Within r2SCAN on HSE06 geometries, La_Al-Cuᵢ in alpha-Al₂O₃ (charge +3, spin 1, about C1 symmetry, nucleus: Al with 6 O at 1.80 to 1.98 Å and 1 Cu at 2.27 Å, 2.27 Å from the atom with the most spin) is found to have a quadrupole coupling eQVzz/h of ²⁷Al of -1.08 MHz and a net spin on the atom (in its Voronoi cell) of -0.005 electrons.